DFT results

the study of a defect (r²SCAN+rVV10, along one configuration coordinate) run on Hg₂Cd₃SeS₄ in I4̄m2, #119, bismuth on the sulfur site (Bi_S) finished: defect emission linewidth (FWHM) at room temperature = 0.29 eV, defect electron-phonon coupling strength (Huang-Rhys S) = 19.1